Calculations on rubidium iron fluoride (RbFeF6) in R-3m, No. 166 with r2SCAN meta-GGA yield a hole mass (harmonic mean over directions) of 4.263 m_e and a largest spin moment on one atom of 2.407 μB.